{"compound": "AlN", "space_group": "Fm-3m", "method": "DFT (PBEsol)", "ΔE relative to the WZ phase [meV atom⁻¹]": 103.6}